DFT results

Task: estimate the PBEsol+DMFT result for the point defect Vac_C[0] (site 1 of 2) in Zr₄VC₂N₃ (Imm2) (30-atom supercell).
Answer: maximum PM-phase persistent d-shell moment 0.397 μB and maximum instantaneous local moment of a d shell 1.817 μB

Task: estimate the PBEsol+DMFT result for a (1 1 0) slab of Mg-Ni compound Mg₅Ni (P4/mmm) (film thickness 4.4 Å).
Answer: maximum PM-phase persistent d-shell moment 0.059 μB, maximum instantaneous local moment of a d shell 0.836 μB and quasiparticle mass enhancement 1/Z 1.083

Task: estimate the PBEsol+DMFT result for the point defect V_O[0] (site 3 of 8) in Na₂Te₃Mo₃O₁₆ (C2) (24-atom supercell).
Answer: maximum PM-phase persistent d-shell moment 0.896 μB and maximum instantaneous local moment of a d shell 1.657 μB

Q: What does PBEsol+DMFT give for a (112̄0) slab of CsYMnBr₆ (cesium yttrium manganese bromide) (P312) (film thickness 10.5 Å)?
A: The maximum PM-phase persistent d-shell moment is 4.877 μB and the maximum instantaneous local moment of a d shell is 4.889 μB.

Q: What does PBEsol+DMFT give for a (1 0 0) slab of BaFeSi₃ (barium iron silicide) (I4mm) (film thickness 6.4 Å)?
A: The maximum PM-phase persistent d-shell moment is 1.622 μB, the maximum instantaneous local moment of a d shell is 2.193 μB and the quasiparticle mass enhancement 1/Z is 2.394.

Task: estimate the PBEsol+DMFT result for the point defect W_Co[0] (next to 4 Al, 4 Co and 4 W) in Ti-W-Co-Al compound TiWCo₃Al₃ (P4̄m2) (32-atom supercell).
Answer: maximum PM-phase persistent d-shell moment 0.698 μB and maximum instantaneous local moment of a d shell 1.657 μB

Task: estimate the PBEsol+DMFT result for MgV2O4 (I41/amd).
Answer: maximum PM-phase persistent d-shell moment 1.922 μB and maximum instantaneous local moment of a d shell 2.140 μB

Q: What does PBEsol+DMFT give for Ta₄FeP (tantalum iron phosphide) (P4/mcc)?
A: The maximum PM-phase persistent d-shell moment is 0.192 μB and the maximum instantaneous local moment of a d shell is 1.731 μB.

Q: What does PBEsol+DMFT give for the Mn-Al compound MnAl (Pm3̄m)?
A: The maximum PM-phase persistent d-shell moment is 1.959 μB and the maximum instantaneous local moment of a d shell is 2.566 μB.

Task: estimate the PBEsol+DMFT result for 2H-BaNiO₃.
Answer: maximum PM-phase persistent d-shell moment 0.046 μB and maximum instantaneous local moment of a d shell 1.177 μB

Q: What does PBEsol+DMFT give for ZrW₂MoN₂ (zirconium tungsten molybdenum nitride) (P4mm)?
A: The maximum PM-phase persistent d-shell moment is 0.087 μB, the maximum instantaneous local moment of a d shell is 1.743 μB and the quasiparticle mass enhancement 1/Z is 1.027.

Q: What does PBEsol+DMFT give for the Ta-V-Pd compound TaVPd₆ (P4/mmm)?
A: The maximum PM-phase persistent d-shell moment is 2.632 μB and the maximum instantaneous local moment of a d shell is 2.946 μB.

Q: What does PBEsol+DMFT give for Fe substituting for Pd in BaLa2PdO5 (P4/mbm) (1 in 4)?
A: The maximum PM-phase persistent d-shell moment is 3.800 μB and the maximum instantaneous local moment of a d shell is 3.849 μB.

Q: What does PBEsol+DMFT give for the La-Y-Co-In compound LaYCoIn (Cmc2₁)?
A: The maximum PM-phase persistent d-shell moment is 0.091 μB, the maximum instantaneous local moment of a d shell is 1.395 μB and the quasiparticle mass enhancement 1/Z is 1.092.

Q: What does PBEsol+DMFT give for a slab model of the (0001) surface of V-Co compound VCo₃ (ca. 14 Å thick, outermost cobalt exchanged for iron)?
A: The maximum PM-phase persistent d-shell moment is 1.298 μB, the maximum instantaneous local moment of a d shell is 2.161 μB and the quasiparticle mass enhancement 1/Z is 2.141.

Task: estimate the PBEsol+DMFT result for Ca2Fe2Ge2N (C2/m).
Answer: maximum PM-phase persistent d-shell moment 0.276 μB, maximum instantaneous local moment of a d shell 1.818 μB and quasiparticle mass enhancement 1/Z 1.346

Task: estimate the PBEsol+DMFT result for the point defect V_Y[0] in BaYCuNiO₅ (P4mm) (36-atom supercell).
Answer: maximum PM-phase persistent d-shell moment 0.367 μB and maximum instantaneous local moment of a d shell 1.349 μB

Task: estimate the PBEsol+DMFT result for the point defect Ge_Si in Co₇Si (cobalt silicide) (Fm3̄m) (on 1 of 4 sublattice sites).
Answer: maximum PM-phase persistent d-shell moment 0.605 μB and maximum instantaneous local moment of a d shell 1.574 μB

Q: What does PBEsol+DMFT give for the Mg-Mn-Au compound MgMnAu₂ (P4/mmm)?
A: The maximum PM-phase persistent d-shell moment is 3.773 μB and the maximum instantaneous local moment of a d shell is 3.863 μB.

Task: estimate the PBEsol+DMFT result for Al substituting for Ge in GeCr2VSe6 (R3) (1 in 4).
Answer: maximum PM-phase persistent d-shell moment 3.277 μB and maximum instantaneous local moment of a d shell 3.498 μB

Q: What does PBEsol+DMFT give for MnTiF₆ (manganese titanium fluoride) (R3̄)?
A: The maximum PM-phase persistent d-shell moment is 4.898 μB and the maximum instantaneous local moment of a d shell is 4.908 μB.

Task: estimate the PBEsol+DMFT result for the (10-10) surface of MnCuGa (P63/mmc) (10.6 Å film).
Answer: maximum PM-phase persistent d-shell moment 3.547 μB and maximum instantaneous local moment of a d shell 3.692 μB

Task: estimate the PBEsol+DMFT result for the Ni-Fe compound NiFe (I4₁/amd).
Answer: maximum PM-phase persistent d-shell moment 2.129 μB and maximum instantaneous local moment of a d shell 2.534 μB

Task: estimate the PBEsol+DMFT result for Sc3RuGa2Al3 (P-62m).
Answer: maximum PM-phase persistent d-shell moment 0.062 μB, maximum instantaneous local moment of a d shell 1.422 μB and quasiparticle mass enhancement 1/Z 1.030